Task: estimate the r2SCAN+rVV10 result for RbAuPuS₃ in Cmcm, no. 63.
Answer: average net Bader charge per Rb atom 0.83 e, average net Bader charge per Au atom 0.01 e, average net Bader charge per Pu atom 1.91 e and average net Bader charge per S atom -0.92 e